First-principles data

Compound & Symmetry & System & Theory & Remark & Result \\
\hline
TaMo & Cmmm, #65 & +0.8% biaxial strain in the (001) plane & PBE & - & longest distance from Mo to its first shell of neighbours 2.863 Å; strain normal to the (001) plane -0.772 % \\
CaFeF$_{4}$ & I4/mcm, #140 & +2.4% biaxial strain in the (001) plane, other dimensions held & PBEsol & - & largest spin moment on one atom 3.648 μB; energy relative to the unstrained cell -1.676 meV/atom; mean in-plane stress, positive in tension 1.532 GPa \\
Sc$_{2}$InGa$_{3}$N$_{6}$ & P31m, #157 & - & PBEsol & doubtful & hole mass (harmonic mean over directions) 4.292 m_e \\
ordered InTe$_{0.5}$Se$_{0.5}$ & Cm, #8 & - & PET-OMat-S+D3(BJ) (machine-learned potential) & - & volume 28.3 Å³/atom \\